Computed values

crystal & space group & case & method & remark & result \\
\hline
α-PdCl2(110) & - & reaction Pd(Me2amd)* + Cl* + H(Me2amd)(g) → Pd(Me2amd)2* + HCl(g) (Me2amd = N,N'-dimethylacetamidinate) at a top Pd atom (originally bonded to 4 Cl), 1.55 nm² cell & r²SCAN+rVV10 & not checked against measurements & reaction energy of the ligand's uptake 0.16 eV \\
the reaction CNH* → NH* + C* on D023-ZrAl3(110) & - & - & non-spin-polarized r²SCAN+rVV10//rev-vdW-DF2 in VASP & the same calculation in rev-vdW-DF2 missed its lab check; these minima needn't be the lowest & forward barrier from the local minimum just before the transition state 0.508 eV; reverse barrier from the local minimum just after the transition state 0.950 eV \\
a-In-Zn-O (cation ratio In:Zn = 5:1) & - & O atom (neighbours In at 2.10 Å (which has 5 O), In at 2.22 Å (6 O), In at 2.28 Å (6 O), In at 2.31 Å (5 O); 2.45 Å from the defect) at an O vacancy holding one H (charge +1; as H on metal; the missing O was bonded to 3 In and 1 Zn; nearest metals In at 1.8 Å, In at 2.0 Å, Zn at 2.2 Å, In at 2.4 Å and In at 3.4 Å) & r²SCAN & such values missed their lab check; a learned potential made the glass; includes a lasting rearrangement of the glass; the sign means little, as η is near 1 & quadrupole coupling C_Q of ¹⁷O 1.24 MHz; field-gradient asymmetry η 0.90 \\
a-GeSe & - & reaction Ge-Se + H2O → Ge-OH + H-Se of one molecule with one Ge-Se bond, on average for 2 bonds taken as representative & rev-vdW-DF2 on r²SCAN+rVV10 geometries & barely checked against measurements; a learned potential made the glass; probably about 0.2 eV too low, to judge by coupled cluster on molecules; many such bonds gave no path; at some sites it includes the molecule's move from another atom, where it may react more easily & activation barrier (from the molecule's lowest state beside the bond) 1.26 eV \\
adsorbate-free Pt(111) surface & - & ordered monolayer of the amine C18H39N (R-NH2 → RNH2*, R = octadecyl), molecules packed at 5 per nm², 1 to a cell & optB88-vdW on rev-vdW-DF2 geometries & not checked against measurements & reaction energy per molecule (from the uncoated surface and the gas, negative if favourable) -2.91 eV \\
cubic germanium & Fd-3m & Co interstitial at the perfect screw dislocation, Burgers vector 1/2⟨110⟩, line along ⟨110⟩, core structure: glide set, reconstructed with a double period, one defect per 16.1 Å of line & HSE06 on r²SCAN geometries & the same calculation in r2SCAN missed its lab check in Si; an electronic state is unsure & binding energy to the dislocation (positive if they attract, Fermi level 0.17 eV above the valence band) 0.10 eV; binding energy to the dislocation (positive if they attract, Fermi level 0.42 eV above the valence band) 0.26 eV \\
(101)-oriented alpha-cristobalite SiO2 with 4.9 Q3 Si-OH surface sites per nm² & - & band of the torsion of OH bonded to Zr (one mode per cell) at the reacting site before the step Zr-O-H* + Hf(NMe2)4 → Zr-O-Hf(NMe2)3* + HNMe2 (earlier: ZrCl4 binds at O-H and loses Cl as HCl, then H2O replaces the grafted group's Cl with OH, releasing HCl (three times)), 1.6 nm² supercell & r²SCAN+rVV10 & less sure, as it couples to atoms that were held & share of the named motion in the band 74 % \\
unmodified α-Fe2O3(01-12) surface & - & reaction Fe(hfac)* + Hhfac(g) → Fe(hfac)2* + H* (on O) at a top Fe atom (originally bonded to 5 O), surface unit cell of 1.35 nm² & RPBE//r²SCAN+rVV10 & not checked against measurements; a state may be metastable; crowded by its periodic images & reaction energy of the ligand's uptake 0.73 eV \\
gas-phase abstraction reaction of Ga(C2H5)3 with CF3 to give Ga(C2H4)(C2H5)2 and CHF3 & - & - & r²SCAN-D4//ωB97X-D3(BJ) & the same calculation in ωB97M-V missed its lab check on activation energies & activation enthalpy at 298 K (from separated reactants, doublet path) 1.5 kJ/mol \\
additional rhodium atom in the amorphous ZnSnO3 matrix & - & q = -1, ensemble mean over amorphous models, lowest-energy site in each & r²SCAN & this method missed its lab check; a learned potential made the glass; charge or spin leaves the guest in some cells & distance from Rh to its nearest atom 2.01 Å \\
180° domain boundary on (11-20) in wurtzite Al0.667Mg0.167Hf0.167N & - & (11-20) armchair IDB, one 240-site random-alloy cell & r²SCAN+rVV10 & not checked against measurements & wall energy 248 mJ/m²; mean barrier for the wall to move one step, held flat 158 mJ/m² \\
amorphous In-Ga-Zn oxide (In:Ga:Zn = 1:3:2) & - & O atom (bonded to 1 In and 2 Ga at 1.82 to 2.15 Å), defect-free, quenched sample 8 & r²SCAN with semicore states & such values missed their lab check; a learned potential made the glass & quadrupole coupling C_Q of ¹⁷O 5.13 MHz \\
chlorinated α-phase Al2O3(0001) bearing 5.1 terminal chlorine (Cl) and 5.1 bridging OH groups per nm² & - & N atom (in C6H18N3Zr; bonded to 2 C and Zr, and to Al of the surface) of the adsorbed product of the step O-H* + Zr(NMe2)4 → O-Zr(NMe2)3* + HNMe2, 0.73 nm⁻² coverage & r²SCAN ΔSCF on r²SCAN+rVV10 geometries & its lab check passed, but had no case like this; the product may have lower forms & core-level N 1s binding energy (from the vacuum level of the adsorbate-free surface, calibrated to one measured line) 405.82 eV \\
a-In2O3 & - & reaction In-O + HCl → In-Cl + H-O of one molecule with one In-O bond, one site picked for a low TS, d(In–O) = 2.21 Å, CN(attacked In) = 5 O, CN(leaving O) = 4 In, ∠In–O–In = 91°, 97°, 155° to the bond & rev-vdW-DF2 on r²SCAN+rVV10 geometries & the same calculation in r2SCAN+rVV10 missed its lab check on reaction energies; a learned potential made the glass; other bonds change too; the search is unsure in glasses with a metal; the molecule falls apart with no barrier; includes a lasting rearrangement of the glass & reaction energy (from the free gas and the empty glass, negative if favourable) 0.40 eV \\
elementary step Rh(CH2CHCH2)3* → Rh(CH2CHCH2)2(CH2CHCH)* + H* on H-covered Rh(111) with 5.1 preadsorbed H atoms per nm² & - & 1.57 nm² surface supercell & harmonic transition-state theory on RPBE//rev-vdW-DF2 & the barrier may be far too high, as the path may not begin at the reactant's lowest pose; the barrier may be too low, as DFT didn't follow the whole path; may be too fast, as any rise to the separated fragments isn't counted; the reactant is unbound in this method, so this means little & log10 of the forward rate constant in s⁻¹ (200 °C) 9.7; log10 of the forward rate constant in s⁻¹ (300 °C) 10.4; log10 of the forward rate constant in s⁻¹ (400 °C) 10.9 \\
reaction iPr-amd* → CH3CH(CH3)NCCH3* + CH3CH(CH3)N* on Ni/Si-terminated NiSi(010) (axes b < a < c) & - & iPr-amd: N,N'-diisopropylacetamidinate & RPBE//rev-vdW-DF2 & not checked against measurements; may include a sideways shift of the top layer, which this method favours & reaction energy (each species adsorbed separately) -0.73 eV \\
PtSSe (Se-Pt-S from the bottom) on ZrS2 bilayer with the ZrS2 layer on AbC and the PtSSe layer on CbA sites & - & stacking sequence read from the bottom up, capital letters denote anions, lattice-matched by strain & rev-vdW-DF2 & not checked against measurements & electrostatic potential step (vacuum above minus below) -454.3 mV \\
H-decorated Pt_Si near the interface of a HfO2/SiO2 stack on Si0.75Ge0.25(001) strained to the Si lattice & - & 3.1 Å into the Si0.75Ge0.25 from interface 1, its upper (001) face against SiO2 & TASK & one site in one model; shallow levels aren't counted & stable charge with the Fermi level at the VBM of Si0.75Ge0.25 0.00 e; stable charge with the Fermi level at the CBM of Si0.75Ge0.25 -1 e \\
zinc-blende GaP & F-43m & Cu on Ga's site, charge -1, spin 1/2, about C1 symmetry, nucleus: P with 1 Cu at 2.29 Å and 3 Ga at 2.33 to 2.36 Å, 2.29 Å from the atom with the most spin & PBEsol on HSE06 geometries & the isotropic part lacks core polarization; in a test radical the isotropic part was over 25% off the all-electron value & isotropic ³¹P hyperfine coupling a 71.9 MHz; axial ³¹P hyperfine coupling b (A∥ = a + 2b) 31.8 MHz \\
hydroxylated bixbyite Y2O3(111), with 3.1 bridging OH per nm² & - & etch step *Y + *OH + HF(g) + H2O(g) → *Y-F + H2O(g) + H2O(g) (HF turning OH into H2O, with H2O as the proton's relay), surface unit cell of 1.94 nm² & transition-state theory on ωB97M-V//r²SCAN+rVV10 & not checked against measurements; a lower path may exist; the products lie above the transition state & log10 of the rate constant of crossing the barrier in s⁻¹ (from the adsorbed state, 25 °C) 6.6; log10 of the rate constant of crossing the barrier in s⁻¹ (from the adsorbed state, 250 °C) 9.2; log10 of the rate constant of crossing the barrier in s⁻¹ (from the adsorbed state, 600 °C) 10.6 \\
In-doped wurtzite GaN with In on 8.33% of cation sites & - & (0001) thin film, +2% epitaxial strain, one Ga44In4N48 SQS supercell, lowest unconstrained path found for ferroelectric switching of 48 f.u. & r²SCAN & not checked against measurements & switching barrier 101.3 meV per formula unit \\
pre-reactive complex for the protonolysis reaction Pt(OH)Cl(CO)2 + H2O → Pt(OH)2(CO)2 + HCl in the gas phase & - & total electron spin 0 & ωB97X-D3(BJ) & - & Pt-Cl distance (bond that the reaction breaks) 2.28 Å; Pt-Cl Mayer bond order (bond that the reaction breaks) 0.80; H-O distance (bond that the reaction breaks) 0.98 Å; H-O Mayer bond order (bond that the reaction breaks) 0.96; Pt-O distance (bond that the reaction forms) 3.36 Å; Pt-O Mayer bond order (bond that the reaction forms) 0.02 \\
a-In-Ga-O (cation ratio In:Ga = 1:5) & - & Ga atom (bonded to 5 O at 1.86 to 2.09 Å), sample 4, generated by quenching, no defect introduced & LAK on r²SCAN geometries & such values missed their lab check; a learned potential made the glass & quadrupole coupling C_Q of ⁷¹Ga -13.7 MHz \\
monoclinic As6Cd2La3 & C2/m & crystal structure from r²SCAN, cell edges b, c, a in order of increasing length & r²SCAN + Boltzmann transport with a constant mean free path & not checked against measurements & transverse orbital magnetoresistance Δρ/ρ (averaged over three axes, with field times mean free path at 100 T nm) 4.6 %; transverse orbital magnetoresistance Δρ/ρ (averaged over three axes, with field times mean free path at 1000 T nm) 130 %; longitudinal orbital magnetoresistance Δρ/ρ (averaged over three axes, with field times mean free path at 100 T nm) 4.3 %; longitudinal orbital magnetoresistance Δρ/ρ (averaged over three axes, with field times mean free path at 1000 T nm) 85 % \\